Simulation summary

Q: What does optB86b-vdW on r²SCAN geometries give for Ir incorporated on the P sublattice (Ir_P) in MoP (molybdenum monophosphide) (P-6m2, hexagonal) (chemical-potential range limited by precipitation of the pure elements or by vacancies forming spontaneously, without other compounds as competing phases) (remark: not checked against measurements)?
A: The solution energy (Mo-rich, Ir from bulk Ir) is 2.50 eV and the solution energy (P-rich, Ir from bulk Ir) is 3.87 eV.